According to WC, In5AgAuPd5 (space group Cm, No. 8) (+1% biaxial strain in the (100) plane, other dimensions held) has a density of electronic states g(E) within roughly 0.4 eV on either side of the Fermi level of 0.390 states/eV per atom.